Simulation summary

r2SCAN+rVV10 predicts that the Bi8Se3(01-15) surface (#166) has a surface formation energy of 0.5 J m-2.